We ran DFT (PBE) on rhombohedral B6Ta2V (space group R-3m) (remark: doubtful) and found that its density of states within about 0.4 eV of the Fermi energy is 0.397 states/eV per atom.

We ran AM05 on Rh and found that its density of states within about 0.4 eV of the Fermi energy is 1.345 states/eV per atom.

When Ga substituting for Ge (Ga(Ge)) in orthorhombic GeSiTi2 (space group Pmmm) (under -1.2% of biaxial strain in the (100) plane (on the ordered crystal's own axes), 1 in 8) is calculated with PW91, the density of states within about 0.4 eV of the Fermi energy is 0.665 states/eV per atom.

When Ta substituting for Zr (Ta(Zr)) in tetragonal SiZr2 (space group I4/mcm) (25% Ta) is calculated with PBEsol+SOC, the density of states within about 0.4 eV of the Fermi energy is 0.464 states/eV per atom.

When MgAg (space group P3m1) is calculated with DFT (PBEsol) (remark: doubtful), the density of states within about 0.4 eV of the Fermi energy is 0.284 states/eV per atom.

We ran AM05 on WVS4 (space group P-6m2) and found that its density of states within about 0.4 eV of the Fermi energy is 0.358 states/eV per atom, its electron spin polarization in an energy window around E_F is -10.46 % and its largest single-site spin moment (m_max) is 0.485 Bohr magnetons.

When alpha-Sn (space group Fd-3m) is calculated with DFT (LDA), the density of states within about 0.4 eV of the Fermi energy is 0.093 states/eV per atom.

We ran DFT (r2SCAN) on Nb substituting for Ir (site 1 of 2) in RuIr3O8 (space group Cmmm) (1 in 6) and found that its density of states within about 0.4 eV of the Fermi energy is 0.418 states/eV per atom.

When a neutral Si-on-Sn antisite defect (Si(Sn)) (site 2 of 2) in trigonal C2GeSi2Sn (space group P3m1) (36-atom cell) is calculated with DFT (PBEsol), the density of states within about 0.4 eV of the Fermi energy is 0.126 states/eV per atom.

We ran DFT (PBEsol) on B substituting for C (B(C)) in cubic AlCMn3 (space group Pm-3m) (12.5% B) and found that its density of states within about 0.4 eV of the Fermi energy is 0.863 states/eV per atom, its electron spin polarization in an energy window around E_F is -27.48 %, its cell spin magnetic moment is 31.84 Bohr magnetons and its largest single-site spin moment (m_max) is 1.196 Bohr magnetons.

When monoclinic C2HfN2Ti3 (space group Pm) is calculated with r2SCAN+SOC, the density of states within about 0.4 eV of the Fermi energy is 0.296 states/eV per atom.

We ran DFT (r2SCAN) on Cd substituting for In (site 3 of 3) in PtHgIn (space group P3m1) (1 in 12) and found that its density of states within about 0.4 eV of the Fermi energy is 0.364 states/eV per atom.